Calculated properties

Within DD-PBE0 on HSE06 geometries, a Rh substitutional on Ga (Rh_Ga) in β-gallium sesquioxide (space group C2/m, no. 12) (charge +1, spin 1/2, on the Ga site with 6 O at a mean 2.00 Å, about Cs symmetry, nucleus: Ga with 4 O at 1.82 to 1.88 Å, 3.36 Å from the atom with the most spin, mean of 2 alike) (remark: the sign means little, as η is near 1) is found to have a quadrupole coupling eQVzz/h of ⁶⁹Ga of 22.2 MHz.

An interstitial Rh atom (Rh_i) in alpha-gallium mononitride (charge +2, spin 1/2, about Cs symmetry, nucleus: Ga with 4 N at 1.82 to 2.07 Å and 1 Rh at 2.29 Å, 2.29 Å from the atom with the most spin) was studied in r²SCAN on HSE06 geometries, where its quadrupole coupling eQVzz/h of ⁶⁹Ga equals -66.7 MHz and its net spin on the atom (in its Voronoi cell) equals -0.003 electrons.